Formula & System & Method & Remark & a$_{iso}$(⁸⁷Sr) [MHz] & ⁸⁷Sr anisotropic hyperfine coupling b (A∥ = a + 2b) [MHz] \\
\hline
antiferrodistortive SrTiO$_{3}$ & vacancy-aluminum pair (V$_{\mathrm{O}}$–Al$_{\mathrm{Ti}}$), charge +2, spin 1/2, on the O site with 4 Sr and 2 Ti at a mean 2.49 Å, about C1 symmetry, nucleus: Sr with 11 O at 2.63 to 2.88 Å, 2.78 Å from the atom with the most spin, mean of 2 alike & r²SCAN on HSE06 geometries & some of the distortion may be the host's own; the isotropic part lacks core polarization & 1.15 & -0.31 \\